Calculated properties

| crystal | space group | system | functional | remark | result |
|---|---|---|---|---|---|
| Fe2CoPt2MnNi2 | No. 12 | - | MACE-MPA-0 (machine-learned potential) | - | bulk modulus 193 GPa |
| NiSi3P4 | No. 42 | neutral Li interstitial defect (Li_i), 32-atom supercell at +0.75% equibiaxial strain parallel to (110), pure elements as reservoirs | PBEsol | - | formation energy 0.33 eV |
| (110) zinc blende AlP surface | No. 216 | 9.7-Å-thick slab | PBE | - | electron affinity 4.67 eV |
| (110) beta-Sn surface | - | 8.4-Å-thick slab | PBE | doubtful | density of states within about 0.2 eV of the Fermi level 0.654 states/eV per atom |
| InGaAl2O6 | R3 | Cd substituting for Al (site 1 of 2), 1 in 8 | PBE+rVV10L | - | net spin moment of the cell 0.999 μB; largest spin moment on one atom 0.117 μB |
| Ag2S | Cmcm | Sb substituting for S, 1 in 8 | PBE | doubtful | net spin moment of the cell 0.164 μB; largest spin moment on one atom 0.022 μB |
| In2Ga3P5 | No. 160 | - | LDA | doubtful: it includes the strain energy of another functional's geometry | formation energy -0.29 eV/atom |
| rock-salt SiC | Fm-3m | - | r2SCAN+D3(BJ) | doubtful | density of states within about 0.4 eV of the Fermi level 0.086 states/eV per atom |
| (001) Na2Be2O3 surface | No. 14 | 4.9-Å-thick slab | r2SCAN | - | calculated band gap 3.57 eV |
| (11-20) In3PAsSb surface | No. 156 | 4.4-Å-thick slab | PBE | doubtful: it includes the strain energy of another functional's geometry | surface energy 0.35 J/m2 |
| Ti2GeSi3 | No. 5 | - | PET-MAD-S 1.6 (machine-learned potential) | - | formation energy -0.48 eV/atom |
| YInScAlO6 | R3 | - | PBEsol | - | shear modulus (Hill average) 80.32 GPa; Young's modulus (Hill average) 207.7 GPa; elastic constant C11 321.4 GPa; elastic constant C12 160.7 GPa; elastic constant C13 94.99 GPa; elastic constant C33 216.1 GPa |